Calculated properties

CsC2N2Br [R-3m, no. 166]; WC; theoretical minimum direct band gap: 5.429 eV
MgTiIrIn [F-43m, no. 216]; HSE; theoretical minimum direct band gap: 1.610 eV